HSE06 gives the In_Hf-N_O complex in monoclinic HfO2 (charge +3, spin 1/2, on the O site with 3 Hf at a mean 2.08 Å, about C1 symmetry, nucleus: Hf with 7 O at 2.02 to 2.24 Å and 1 N at 2.58 Å, 2.58 Å from the atom with the most spin) an integrated spin magnetization in the atom's Voronoi volume of 0.001 electrons and a d-orbital spin population in the atom's PAW sphere of -0.001 electrons. PBEsol on HSE06 geometries predicts that the C_Si-N_C complex in 3C-SiC [F-43m] (3C polytype, charge 0, spin 1/2, about C3v symmetry, nucleus: Si with 4 C at 1.87 to 1.94 Å, 3.05 Å from the atom with the most spin, mean of 6 alike) has an integrated spin magnetization in the atom's Voronoi volume of 0.017 electrons.